First-principles data

| formula | space group | case | method | remark | result |
|---|---|---|---|---|---|
| polar orthorhombic O₂Zr | - | Ce-for-Zr substitution (Ce_Zr) | r2SCAN | this charge state isn't settled | shortest Ce–O separation, defect charge -3 2.23 Å; distance of the Ce atom from the lattice site, charge -3 0.21 Å |
| Pb2ZrTiO6 | R3m | Ce on Pb's site, on the 3a site with 9 O neighbours at a mean 2.77 Å | r2SCAN | - | shortest Ce–O separation, defect charge +2 2.28 Å; distance of the Ce atom from the lattice site, charge +2 0.19 Å; shortest Ce–O separation, defect charge +1 2.49 Å; distance of the Ce atom from the lattice site, charge +1 0.11 Å |
| HfO₂ | Pca2₁, orthorhombic | Ce-for-Hf substitution (Ce_Hf) | DD-RSH-CAM | this charge state isn't settled | shortest Ce–O separation, defect charge +2 2.09 Å; distance of the Ce atom from the lattice site, charge +2 0.16 Å; shortest Ce–O separation, defect charge 0 2.10 Å; distance of the Ce atom from the lattice site, charge 0 0.10 Å; shortest Ce–O separation, defect charge -1 2.19 Å; distance of the Ce atom from the lattice site, charge -1 0.13 Å |
| hexagonal La2O3 | P-3m1 | Ce on La's site | DD-RSH-CAM | - | shortest Ce–O separation, defect charge +1 2.27 Å; distance of the Ce atom from the lattice site, charge +1 0.01 Å; shortest Ce–O separation, defect charge 0 2.34 Å; distance of the Ce atom from the lattice site, charge 0 0.01 Å; shortest Ce–O separation, defect charge -1 2.32 Å; distance of the Ce atom from the lattice site, charge -1 0.10 Å |